Crystal, Symmetry, Functional, Result
Ca₃Cu₆Al₂, Im3̄m, r2SCAN, field gradient Vzz (Ca) 2.74 ×10²¹ V/m²; field gradient's asymmetry (Ca) 0.00; quadrupole coupling size (Ca) 2.70 MHz; highest NQR line (Ca) 0.578 MHz; field gradient Vzz (Cu) 5.23 ×10²¹ V/m²; field gradient's asymmetry (Cu) 0.07
BaLaTe2, P63/mmc, r²SCAN+rVV10, mean Bader charge (Ba) 1.27 e; mean Bader charge (La) 1.60 e; mean Bader charge (Te) -1.43 e
MnAl2Po4, I-42m, r²SCAN+rVV10 shifted to the HSE06 gap, refractive index at 589 nm (across c) 3.32; refractive index at 589 nm (along c) 3.65
Pd₄PtBi, C2/m, r2SCAN, shear modulus 34.8 GPa; Young's modulus 97.6 GPa; Poisson ratio 0.40; density 14 g/cm³; hydrostatic bulk modulus 166 GPa; universal anisotropy index 1.5
Ni₅Pt₇, Pmmm, r2SCAN, states at Fermi level with spin-orbit coupling 1.01 per eV per atom; cohesive energy with spin-orbit coupling 4.95 eV/atom
FeSc₇Br₁₂, R3̄, r²SCAN+rVV10, mean Bader charge (Fe) -2.54 e; mean Bader charge (Sc) 1.60 e; mean Bader charge (Br) -0.72 e
Ca2BiHfO6, R3, r2SCAN, field gradient Vzz (Bi) 6.09 ×10²¹ V/m²; field gradient's asymmetry (Bi) 0.00; quadrupole coupling size (Bi) 62.1 MHz; highest NQR line (Bi) 10.4 MHz; field gradient Vzz (Hf) 4.93 ×10²¹ V/m²; field gradient's asymmetry (Hf) 0.11
Ba₂Ca₃Zn₂, Cmmm, r2SCAN, resistivity times mean free path along worst axis 28.1 ×10⁻¹⁶ Ω m²
Co₂Pd₅Pt₄, P2/m, r2SCAN, volume 14.7 Å³ per atom
NaFe₃(CO₃)₄, R32, r²SCAN+U, resistivity times mean free path along worst axis 315 ×10⁻¹⁶ Ω m²
clinopyroxene NaMnGe₂O₆, -, r²SCAN+U, elastic constant (C46) 4.7 GPa
C12H20Cl2N2O2Pd, P21, r²SCAN+rVV10, energy above hull 197 meV/atom; cohesive energy 4.39 eV/atom; density 1.78 g/cm³
VMo₅B₄, P4/m, r2SCAN, absorption of a small sphere in water (400 to 700 nm) 12 μm²/μm³; absorption of a small sphere in water (700 to 1350 nm) 3.9 μm²/μm³
CaUTaO₆, P3̄1c, r²SCAN+U, site moments (U) 0.90 μB
CdBiSb, P1̄, r²SCAN+rVV10, interband ε2 (0.5 eV) 36; interband ε2 (0.75 eV) 49; interband ε2 (1 eV) 41; interband ε2 (1.25 eV) 37; interband ε2 (1.5 eV) 36; interband ε2 (2 eV) 31
VS₂ (vanadium(IV) sulfide), P6₃mc, HSE06, calculated band gap 0.63 eV
Y₂Cu₇Al₃, P2/m, r2SCAN, reflectance (450 nm) 37 %; reflectance (550 nm) 49 %; reflectance (633 nm) 64 %; reflectance (650 nm) 67 %
K₃Na₃SnBr₈, R3̄m, r²SCAN+rVV10, energy above hull 22 meV/atom; cohesive energy 3.10 eV/atom; density 3.28 g/cm³; formation energy with spin-orbit coupling -1.658 eV/atom
Er₇FeI₁₂, R3̄, r²SCAN+rVV10, mean Bader charge (Er) 1.56 e; mean Bader charge (Fe) -2.63 e; mean Bader charge (I) -0.69 e
NaLi₂Cu₂O₄, C2/m, HSE06, calculated band gap 1.68 eV
Hf₂ZrCoCu₂Al₃, Amm2, r2SCAN, mean Bader basin volume (Hf) 14.9 Å³; mean Bader basin volume (Zr) 14.7 Å³; mean Bader basin volume (Co) 25.0 Å³; mean Bader basin volume (Cu) 22.1 Å³; mean Bader basin volume (Al) 9.9 Å³
Fr₂NaNpCl₆, Fm3̄m, r²SCAN+rVV10, nearest neighbours (Na–Cl) 2.71 Å; nearest neighbours (Np–Cl) 2.72 Å; nearest neighbours (Fr–Cl) 3.84 Å
NASICON-type sodium zirconium arsenate, -, r2SCAN, electron effective mass 2.60 electron masses
Zr₂Rh₃Pd₃, Pmmm, r2SCAN, mean Bader basin volume (Zr) 12.1 Å³; mean Bader basin volume (Rh) 16.9 Å³; mean Bader basin volume (Pd) 16.6 Å³